| compound | space group | case | functional | remark | result |
|---|---|---|---|---|---|
| diamond cubic Si | - | substitutional technetium dopant, net spin 2 μB at charge +1 and 1 μB at charge 0 | HSE06 | - | total mass-weighted distortion ΔQ (+1/0) 0.71 amu^½ Å; peak atomic displacement for the +1/0 charge-state pair 0.05 Å |
| HfSiO4 | I41/amd | N on O's site, net spin 1 μB at charge +2 and 0 μB at charge +1, in a metastable form at charge +1 | HISS | one charge is never the lowest (negative U); the same atoms are lower as another defect | total mass-weighted distortion ΔQ (+2/+1) 2.28 amu^½ Å; peak atomic displacement for the +2/+1 charge-state pair 0.11 Å |
| HfZrO4 | Pc | C on O's site, on the O site with 1 Hf + 2 Zr neighbours at a mean 2.11 Å, net spin 0 μB at charge 0 and 1 μB at charge -1, in a metastable form at charge -1 | HISS | one charge is never the lowest (negative U) | total mass-weighted distortion ΔQ (0/-1) 5.53 amu^½ Å; peak atomic displacement for the 0/-1 charge-state pair 0.68 Å |
| near-interfacial O_i defect in an a-HfO₂/a-Al₂O₃ stack | - | 3.1 Å into the amorphous HfO2 from interface 1, bonded to 2 Hf + 1 O at charge +2, bonded to 3 Hf at charge -2 | HSE06 | one site in one model; includes a wider rearrangement of the stack; the defect moves or rebonds away from this site; not converged with the cell's size; this method missed its lab check; includes rebonding | mass-weighted distortion ΔQ (0/-2) 36.9 amu^½ Å |
| alpha-quartz SiO2 | P3221 | F on O's site next to Hf on Si's site, net spin 1 μB at charge 0 and 0 μB at charge -1, in a metastable form at charge 0 | HISS | one charge is never the lowest (negative U); it has rearranged away from the named sites | total mass-weighted distortion ΔQ (0/-1) 8.98 amu^½ Å; peak atomic displacement for the 0/-1 charge-state pair 1.24 Å |
| alpha-Al₂O₃ | - | arsenic dopant on an aluminum site, net spin 1 μB at charge -1 and 0 μB at charge -2 | DD-r²SCAN | - | total mass-weighted distortion ΔQ (-1/-2) 2.88 amu^½ Å; peak atomic displacement for the -1/-2 charge-state pair 0.35 Å |
| cubic Y2O3 | Ia-3 | interstitial O, net spin 0 μB at charge +2 and 1 μB at charge +1 | r2SCAN | one charge would lose its carrier to a band | total mass-weighted distortion ΔQ (+2/+1) 7.52 amu^½ Å; peak atomic displacement for the +2/+1 charge-state pair 1.27 Å |
| InGaZnO₄ | P2/m, No. 10 | aluminum-oxygen pair (Al_Ga–Oᵢ), with its cations ordered, net spin 1 μB at charge +1 and 0 μB at charge 0 | HISS | - | total mass-weighted distortion ΔQ (+1/0) 3.16 amu^½ Å; peak atomic displacement for the +1/0 charge-state pair 0.14 Å |
| zinc-blende Si₀.₅Ge₀.₅ | - | antimony-vacancy pair (Sb_Si–V_Si), an ordered alloy, net spin 2 μB at charge -1 and 1 μB at charge -2 | DD-r²SCAN | the same atoms are lower as another defect; the spin is unsure; it has rearranged away from the named sites | total mass-weighted distortion ΔQ (-1/-2) 13.99 amu^½ Å; peak atomic displacement for the -1/-2 charge-state pair 1.48 Å |
| wurtzite AlN | P63mc | K on Al's site, net spin 1 μB at charge -1 and 0 μB at charge -2 | DD-r²SCAN | - | total mass-weighted distortion ΔQ (-1/-2) 1.85 amu^½ Å; peak atomic displacement for the -1/-2 charge-state pair 0.20 Å |
| interstitial O near the interface of orthorhombic Hf0.5Zr0.5O2(100) on amorphous SiO2 | - | 1.6 Å into the orthorhombic Hf0.5Zr0.5O2 from interface 2, bonded to 2 Hf + 1 O + 1 Zr at charge +2, bonded to 1 Hf + 2 Zr at charge -2 | HSE06 | one site in one model; a metastable level; includes a wider rearrangement of the stack; the defect moves or rebonds away from this site; this method missed its lab check; includes rebonding | mass-weighted distortion ΔQ (0/-1) 24.8 amu^½ Å |
| hexagonal La₂O₃ | - | nitrogen dopant on an oxygen site, net spin 2 μB at charge +3 and 1 μB at charge +2 | DD-r²SCAN | one charge is never the lowest (negative U) | total mass-weighted distortion ΔQ (+3/+2) 4.32 amu^½ Å; peak atomic displacement for the +3/+2 charge-state pair 0.39 Å |